AlPuB<sub>4</sub> [Pbam, orthorhombic] | r²SCAN | average Bader volume of Pu: 17.0 Å3 | average Bader volume of Al: 4.8 Å3 | average Bader volume of B: 9.9 Å3
Ga<sub>4</sub>Ag<sub>6</sub>Mg [P-6m2, hexagonal] | r²SCAN | average Bader volume of Mg: 6.6 Å3 | average Bader volume of Ag: 19.5 Å3 | average Bader volume of Ga: 17.5 Å3